| Formula | System | Theory | Remark | ΔE_ads relative to the clean surface (positive = weaker adsorption) [eV] |
|---|---|---|---|---|
| IrCl₃ adsorbed on Ir(111) with a precoverage of 4.8 C₂H₅ nm⁻² | simulation cell of 1.03 nm² in the surface plane | r2SCAN+rVV10//rev-vdW-DF2 | the same calculation in rev-vdW-DF2 missed its lab check on clean surfaces; it may split as it lands | 0.92 |
| Ru(dmpd)2 adsorbed on Ru(10-15) precovered with 11.8 H per nm² | 1.69 nm² cell, dmpd: 2,4-dimethylpentadienyl | optB88-vdW//rev-vdW-DF2 | the same calculation in rev-vdW-DF2 missed its lab check on clean surfaces; an adsorbed state may be short-lived; it binds differently on the clean surface | 2.37 |